First-principles data

Q: What does DFT-r2SCAN give for recoil-free γ-ray resonance absorption by tin-119 in intermetallic Y₅Sn₄ [P6₃/mcm]?
A: The site-averaged isomer shift δ_IS (CaSnO₃ or SnO₂ reference) is 1.90 mm/s.

Task: estimate the DFT-r2SCAN result for intermetallic Mo₃Fe₈Ru [P3m1].
Answer: average atomic basin volume of molybdenum from Bader analysis 15.4 Å^3, average atomic basin volume of iron from Bader analysis 11.4 Å^3 and average atomic basin volume of ruthenium from Bader analysis 17.1 Å^3

Task: estimate the DFT-r2SCAN result for Nb₄Cr₂C₃P₃ [C2/c].
Answer: ω_p 2.52 eV, root mean square (RMS) electron velocity on the Fermi surface 2.79 ×10⁵ m/s, figure of merit ρ_0λ 25.9 ×10⁻¹⁶ Ω m², lowest plasma frequency ω_p 2.40 eV, largest principal plasma frequency 2.63 eV and figure of merit ρλ along the optimal transport axis 24.7 ×10⁻¹⁶ Ω m²

Q: What does DFT-r2SCAN give for intermetallic Mg₂PdAu [P4/mmm]?
A: The mean atomic volume is 16.6 Å³ per atom.

Q: What does DFT-r2SCAN give for intermetallic YRuZn₄ [F4̄3m]?
A: The E_form is -0.33 eV atom⁻¹.

Q: What does r²SCAN shifted to the HSE06 gap+SOC give for bismuth tantalate [C2/c]?
A: The direct absorption edge (α = 1 μm⁻¹) is 3.37 eV, the calculated absorption onset relative to the band gap is 0.24 eV, the direct absorption edge (α = 10 μm⁻¹) is 3.56 eV, the direct optical absorption coefficient α at λ = 589 nm is 0.00 per μm and the ideal PCE at 0.5 μm absorber thickness (direct transitions only) is 1.7 %.

Q: What does r²SCAN+rVV10 give for C₆H₄BO₂Cl [C2/c]?
A: The average electron effective mass is 2.00 m_e.

Q: What does DFT-r2SCAN give for intermetallic LaNiPdAl [R3m]?
A: The La-5d N(E_F) per eV per La atom is 0.65, the La-4f N(E_F) per eV per La atom is 0.092, the Ni-3d N(E_F) per eV per Ni atom is 0.40, the Pd-4d N(E_F) per eV per Pd atom is 0.15 and the Al-3p N(E_F) per eV per Al atom is 0.64.

Task: estimate the DFT-r2SCAN result for Sc3SnO [P4/mbm].
Answer: unscreened Drude plasma energy 2.37 eV, minimum Drude plasma frequency over polarization directions 2.18 eV, lowest plasmon energy 8.20 eV, solar absorptance α_s (opaque) 51 %, visible light transmittance of a 10 nm film 42 % and spectral width of the hyperbolic regime 0.00 eV

Q: What does DFT-r2SCAN give for intermetallic Pt₂AgSn [Fm3̄m]?
A: The DOS at the Fermi level (SOC included) is 0.39 per eV per atom.

Q: What does r²SCAN+U give for MnCrGeF₆ [Cc]?
A: The electron DOS mass m_de is 5.9 m_e, the N_c at 300 K is 3.6e+20 cm^-3, the separation between the lowest conduction band and the next one of the same spin is 0.28 eV, the hole density-of-states effective mass is 22 m_e, the effective density of states for holes at T = 300 K is 2.5e+21 cm^-3 and the spacing between the uppermost valence band and the next one of like spin is 0.24 eV.

Q: What does r²SCAN+U give for the potassium cobalt scandium fluoride KCoScF₆ [P312]?
A: The electron DOS mass m_de is 31 m_e, the N_c at 300 K is 4.3e+21 cm^-3, the separation between the lowest conduction band and the next one of the same spin is 0.99 eV, the energy separation to the opposite-spin conduction band minimum is 0.91 eV, the hole density-of-states effective mass is 39 m_e and the effective density of states for holes at T = 300 K is 6e+21 cm^-3.